First-principles data

## Mg3Hg2S5 (I-4m2), on the lattice of Mg3Hg2Se5
r2SCAN results
harmonic average of the effective mass of holes over crystal directions: 0.583 m0
VRH shear modulus G: 19.98 GPa
Hill Young's modulus E_H: 49.28 GPa
single-crystal elastic constant C11: 62.41 GPa
single-crystal elastic constant C12: 8.33 GPa

## BaSrGeAs2 (P2_1, monoclinic), (001) in-plane biaxial strain of +0.75%
r2SCAN results
harmonic average of the effective mass of holes over crystal directions: 0.776 m0
E(ε) − E(0): 0.806 meV/atom
average in-plane stress (tensile positive): 0.643 GPa

## C12O12Ru4S4 (I-43m, cubic), pressurized to 4.5 GPa
HSE06 results
remark: doubtful
harmonic average of the effective mass of holes over crystal directions: 4.216 m0

## half-Heusler TiPtGe (F-43m), +2.4% biaxial strain in the (110) plane, other dimensions held
r2SCAN results
harmonic average of the effective mass of holes over crystal directions: 0.601 m0
E(ε) − E(0): 22.79 meV/atom
average in-plane stress (tensile positive): 8.188 GPa

## SrMgYTaO6 (F-43m, cubic), at the lattice parameters of BaMgYTaO6
MS2 results
harmonic average of the effective mass of holes over crystal directions: 1.150 m0

## CS2 (P42/mnm)
HSE06+D3 results
remark: doubtful
harmonic average of the effective mass of holes over crystal directions: 1.124 m0

## hafnium trisulfide (P2_1/m, monoclinic), +3% [100] uniaxial strain
GLLB-SC results
harmonic average of the effective mass of holes over crystal directions: 0.862 m0

## NiPtO4 (P-3m1, trigonal), -3% [0001] uniaxial strain
TM results
remark: doubtful: the gap is so narrow that the bands may be inverted
harmonic average of the effective mass of holes over crystal directions: 2.273 m0